trigonal ordered CsZn0.5Cd0.5Cl1.5Br1.5 (P3m1) by PBE0 (remark: doubtful: it includes the strain energy of another functional's geometry) => energy of mixing from Cs2Cd2Cl3Br3 and Cs2Zn2Cl3Br3 in the P-6m2 structure 3.290 meV/atom